r²SCAN+rVV10 with HSE06 band edges run on tetradymite Bi2Te2S, Ni incorporated on the Bi sublattice (NiBi), in the growth regime where the defect forms most readily finished: defect formation energy at the valence band maximum (q = +1) = 1.44 eV, defect formation energy at the valence band maximum (q = 0) = 1.45 eV, defect formation energy at the valence band maximum (q = -1) = 1.68 eV, defect formation energy at the valence band maximum (q = -2) = 2.85 eV, defect formation energy at the valence band maximum (q = -3) = 3.69 eV